LiO2F (P4_2/ncm) by SevenNet-l3i5+D3(BJ) (machine-learned potential) → volume 14.1 Å^3/atom
Ga2CrTeO8 (Cmmm) by TM → volume 10.3 Å^3/atom
hexagonal zinc metatitanate, +1% uniaxial strain along [0001] by PET-OMat-S (machine-learned potential) → volume 10.8 Å^3/atom
ScGeTaO6 (P4_2nm) by r2SCAN → volume 11.0 Å^3/atom
Ca8CoNi3 (Pm) by PBEsol → volume 27.8 Å^3/atom
PdCrO4 (Cmmm), spins parallel by PBEsol → volume 9.9 Å^3/atom
Y2OsPt3Si4 (P-4m2), -1.2% biaxial strain in the (001) plane by PET-OMat-S (machine-learned potential) → volume 17.0 Å^3/atom
Pb3HgS3Se (R3m) by PBEsol → volume 24.8 Å^3/atom